DFT results

monoclinic AgZn2GaTe4 (Cm) / r²SCAN+rVV10 / energy of formation: -0.38 eV per atom
monoclinic ScNb2O6 (P21/c) / r2SCAN / energy of formation: -3.14 eV per atom
Sc3TaN4 (Pm-3m) / r2SCAN / energy of formation: -1.98 eV per atom
triclinic BiHg2I2 (P-1) / r²SCAN+rVV10 / energy of formation: -0.26 eV per atom